Q: What does r2SCAN give for LaHfPt (P4/nmm)?
A: The CIELAB lightness L* is 76, the colour parameter a* is 0.00, the b* (CIELAB color) is 3 and the CIELAB chroma is 3.

Task: estimate the r2SCAN result for CsC$_8$ (P6$_2$22, hexagonal).
Answer: CIELAB lightness L* 65, colour parameter a* 13, b* (CIELAB color) 69 and CIELAB chroma 71

Task: estimate the r2SCAN result for Sc6GeP2Te3 (C2/m).
Answer: CIELAB lightness L* 67, colour parameter a* 3, b* (CIELAB color) 2 and CIELAB chroma 4

Q: What does r2SCAN give for YNi$_4$Sn (Cmmm, orthorhombic)?
A: The CIELAB lightness L* is 82, the colour parameter a* is 0.00, the b* (CIELAB color) is 8 and the CIELAB chroma is 8.

Q: What does r2SCAN give for NpC (R$\bar{3}$m, rhombohedral)?
A: The CIELAB lightness L* is 73, the colour parameter a* is -1, the b* (CIELAB color) is 12 and the CIELAB chroma is 12.

Task: estimate the r2SCAN result for PdAuZnGa (F$\bar{4}$3m, cubic).
Answer: CIELAB lightness L* 73, colour parameter a* 19, b* (CIELAB color) 1 and CIELAB chroma 19

Task: estimate the r2SCAN result for LaNiPtGa$_2$ (P4/nmm, tetragonal).
Answer: CIELAB lightness L* 78, colour parameter a* 3, b* (CIELAB color) 5 and CIELAB chroma 6

Q: What does r2SCAN give for Ca$_2$NiCoN$_2$ (P4$_2$/mnm, tetragonal)?
A: The CIELAB lightness L* is 71, the colour parameter a* is 0.00, the b* (CIELAB color) is 9 and the CIELAB chroma is 9.